DFT results

Q: What does PBEsol ΔSCF on r2SCAN+rVV10 geometries give for a Ti atom (in C8H25N4Ti; bonded to 4 N, and to O of the surface) of reacted Ti(NMe2)4 (turned into C8H25N4Ti (with H from the slab, on O)) on hydroxylated anatase TiO2(001), with 4.7 terminal OH per nm² (coverage 0.78 per nm²) (remark: its lab check passed, but had no case like this; the real surface's full reconstruction is left out; other products may be lower; less sure for a transition metal in a compound)?
A: The core-level Ti 2p3/2 binding-energy shift (relative to the substrate's own line) is -1.58 eV.